A (11$\bar{2}$0) slab of Pb$_{2}$SeTe [R$\bar{3}$m] (4.4 Å film) was studied in GGA-PBEsol, where its mean distance to the nearest neighbour equals 2.866 Å, its distance between the film's outermost nuclei equals 2.327 Å and its shortest distance between two atoms equals 2.816 Å.

A (10$\bar{1}$1) slab of BaTl$_{2}$ [P6$_{3}$/mmc] (8.0 Å film) was studied in GGA-PBEsol, where its surface energy equals 0.67 J/m2.